{"compound": "S_Si defect 4.6 Å beneath the Si/Ti-terminated (131) surface of C54 TiSi2", "system": "axes a < b < c", "method": "RPBE on rescaled rev-vdW-DF2 geometries", "remark": "the same calculation in rev-vdW-DF2 missed its lab check on pure metals", "substitutional formation energy E_f (μ_S from gaseous H2S minus H2, μ_Si from bulk solid Si) [eV]": 0.30}